Computed values

Nb-V-Ni compound NbVNi in Amm2 by r²SCAN → elastic constant (C11) 359 GPa, elastic constant (C12) 142 GPa, elastic constant (C13) 150 GPa, elastic constant (C22) 327 GPa, elastic constant (C23) 148 GPa, elastic constant (C33) 311 GPa
La3Ni8Sn in R3m by r²SCAN → elastic constant (C11) 154 GPa, elastic constant (C12) 96.3 GPa, elastic constant (C13) 86.7 GPa, elastic constant (C33) 179 GPa, elastic constant (C44) 24.6 GPa, elastic constant (C14) -2.8 GPa
lanthanum magnesium telluride (La₄MgTe₇) in Cm by r²SCAN+rVV10 → elastic constant (C44) 18.7 GPa, elastic constant (C55) 15.0 GPa, elastic constant (C66) 30.3 GPa, elastic constant (C15) -1.8 GPa, elastic constant (C25) 0.5 GPa, elastic constant (C35) 2.0 GPa
RhSi₃As₂ in P1 by r²SCAN → elastic constant (C45) -11.0 GPa, elastic constant (C46) -16.7 GPa, elastic constant (C56) 1.8 GPa
Au₂BaGeTe₂S₂ in C2 by r²SCAN+rVV10 → elastic constant (C44) 1.9 GPa, elastic constant (C55) 12.9 GPa, elastic constant (C66) 5.5 GPa, elastic constant (C15) -16.2 GPa, elastic constant (C25) 1.9 GPa, elastic constant (C35) -4.7 GPa
La2MgZrO6 in P21/c by r²SCAN → elastic constant (C44) 95.8 GPa, elastic constant (C55) 83.8 GPa, elastic constant (C66) 70.6 GPa, elastic constant (C15) 2.1 GPa, elastic constant (C25) 2.5 GPa, elastic constant (C35) -6.9 GPa
C₁₀H₂₀CdN₁₀O₁₀ in P-1 by r²SCAN+rVV10 → elastic constant (C11) 23.5 GPa, elastic constant (C12) 13.2 GPa, elastic constant (C13) 12.2 GPa, elastic constant (C22) 53.3 GPa, elastic constant (C23) 33.9 GPa, elastic constant (C33) 71.9 GPa
Hf-Nb-Mn compound HfNbMn₂ in I4/mmm by r²SCAN → elastic constant (C11) 187 GPa, elastic constant (C12) 100 GPa, elastic constant (C13) 82.4 GPa, elastic constant (C33) 157 GPa, elastic constant (C44) 95.0 GPa, elastic constant (C66) 96.8 GPa
barium gold silicide (BaAu₄Si₂) in Cmmm by r²SCAN → elastic constant (C44) 37.3 GPa, elastic constant (C55) 22.1 GPa, elastic constant (C66) 46.0 GPa
barium magnesium palladium antimonide (Ba₂MgPd₃Sb₄) in P-4m2 by r²SCAN+rVV10 → elastic constant (C11) 109 GPa, elastic constant (C12) 46.6 GPa, elastic constant (C13) 57.3 GPa, elastic constant (C33) 103 GPa, elastic constant (C44) 32.5 GPa, elastic constant (C66) 28.0 GPa
UO₂(C₂O₄)·3H₂O in P2₁/c by r²SCAN+rVV10 → elastic constant (C46) 1.9 GPa
AgZn2WO6 in P1 by r²SCAN → elastic constant (C11) 240 GPa, elastic constant (C12) 111 GPa, elastic constant (C13) 91.6 GPa, elastic constant (C22) 218 GPa, elastic constant (C23) 72.5 GPa, elastic constant (C33) 87.1 GPa
lanthanum scandium zirconium arsenide (La₂ScZrAs₄) in P2/m by r²SCAN → elastic constant (C44) 70.6 GPa, elastic constant (C55) 70.0 GPa, elastic constant (C66) 52.6 GPa, elastic constant (C15) -21.9 GPa, elastic constant (C25) 21.8 GPa, elastic constant (C35) -0.3 GPa
yttrium platinum gold germanide (Y₂Pt₃AuGe₄) in P-4m2 by r²SCAN → elastic constant (C11) 175 GPa, elastic constant (C12) 105 GPa, elastic constant (C13) 126 GPa, elastic constant (C33) 175 GPa, elastic constant (C44) 39.2 GPa, elastic constant (C66) 21.6 GPa
cobalt palladium phosphide (CoPd₅P) in P4/mmm by r²SCAN → elastic constant (C11) 250 GPa, elastic constant (C12) 167 GPa, elastic constant (C13) 129 GPa, elastic constant (C33) 263 GPa, elastic constant (C44) 59.9 GPa, elastic constant (C66) 103 GPa
MnNi2Pd6 in C2/m by r²SCAN → elastic constant (C44) 88.9 GPa, elastic constant (C55) 56.2 GPa, elastic constant (C66) 95.3 GPa, elastic constant (C15) 25.1 GPa, elastic constant (C25) -3.6 GPa, elastic constant (C35) -31.4 GPa
ZrAgTeO₆ in C2/c by r²SCAN → elastic constant (C11) 221 GPa, elastic constant (C12) 113 GPa, elastic constant (C13) 50.7 GPa, elastic constant (C22) 166 GPa, elastic constant (C23) 19.4 GPa, elastic constant (C33) 89.7 GPa
manganese cobalt rhodium arsenide (Mn₃Co₂RhAs₃) in Amm2 by r²SCAN → elastic constant (C44) 68.7 GPa, elastic constant (C55) 58.3 GPa, elastic constant (C66) 69.7 GPa
C₆H₉IS₃ in P-1 by r²SCAN+rVV10 → elastic constant (C11) 16.4 GPa, elastic constant (C12) 10.0 GPa, elastic constant (C13) 9.3 GPa, elastic constant (C22) 12.4 GPa, elastic constant (C23) 6.9 GPa, elastic constant (C33) 21.0 GPa
thallium lead chromium oxide (Tl₂PbCr₂O₈) in R-3m by r²SCAN → elastic constant (C11) 54.4 GPa, elastic constant (C12) 40.9 GPa, elastic constant (C13) 26.7 GPa, elastic constant (C33) 58.9 GPa, elastic constant (C44) 11.3 GPa, elastic constant (C14) 2.6 GPa
Y-Pd-Ag-Al compound Y₂Pd₃AgAl₄ in P-4m2 by r²SCAN → elastic constant (C11) 111 GPa, elastic constant (C12) 106 GPa, elastic constant (C13) 108 GPa, elastic constant (C33) 122 GPa, elastic constant (C44) 41.9 GPa, elastic constant (C66) 33.9 GPa
Ag₂CaP₄O₁₂ in P4/nbm by r²SCAN → elastic constant (C11) 117 GPa, elastic constant (C12) 76.7 GPa, elastic constant (C13) 56.8 GPa, elastic constant (C33) 131 GPa, elastic constant (C44) 25.2 GPa, elastic constant (C66) 54.3 GPa
Hf-In compound Hf₃In in I4/mmm by r²SCAN → elastic constant (C11) 167 GPa, elastic constant (C12) 93.9 GPa, elastic constant (C13) 72.7 GPa, elastic constant (C33) 175 GPa, elastic constant (C44) 80.9 GPa, elastic constant (C66) 86.2 GPa
Fe₂ZrCP in Cmcm by r²SCAN → elastic constant (C11) 296 GPa, elastic constant (C12) 150 GPa, elastic constant (C13) 125 GPa, elastic constant (C22) 220 GPa, elastic constant (C23) 84.0 GPa, elastic constant (C33) 316 GPa